formula & system & method & remark & mean linear lattice strain if the cell were freed [%] & lattice strain along c if the cell were freed [%] & lattice strain perpendicular to c if the cell were freed [%] & linear lattice strain per dopant density [Å³] & calculated change in the band gap from the dopants' lattice strain alone [eV] \\
\hline
P6_3mc ZnO with a substitutional Ga_Zn concentration of 5.9×10²⁰ cm⁻³ (1.39% of Zn sites) & neutral dopants in a periodic supercell, undoped r2SCAN lattice parameters & r2SCAN meta-GGA & not checked against measurements & 0.053 & 0.098 & 0.031 & 0.90 & -0.003 \\